Calculated properties

Within HSE12s, W2CuCS2 [P3m1] (on the lattice of Nb2CuCS2) is found to have a calculated bandgap energy of 0.00 eV.